Calculated properties

formula, system, functional, remark, adsorption energy prior to reaction (negative values indicate binding) [eV]
α-cristobalite SiO2(101) with 4.9 single silanols per nm², "reaction O-AlMe2* + MeNH2 → O-AlMe(NHMe)* + CH4 (co-reactant's ligand exchange; following O-H* + AlMe3 → O-AlMe2* + CH4; the grafted Al is bonded to one O and one OH of the surface), 1.63 nm² cell", HSE06-D3(BJ)//r2SCAN+rVV10, not checked against measurements; includes a rearrangement of the surface, -1.19